Calculated properties

Task: estimate the rev-vdW-DF2 result for CH$_2$* + O* → CH* + OH* on Ru(10$\bar{1}$5).
Answer: carbon-hydrogen distance in the activated complex (bond being broken) 1.34 Å, H-O separation at the saddle point for the nascent bond 1.35 Å, magnitude of the imaginary frequency at the transition state in the rigid-slab approximation 1409 cm⁻¹, net Bader charge of the adsorbate at the transition state -1.13 e and E$_{ZPE}$(TS) − E$_{ZPE}$(IS) -0.13 eV